Simulation summary

CaPbSn2O6 (space group P4/mmm) | r2SCAN | relative total energy (Pmm2 phase taken as zero) 18.09 meV per atom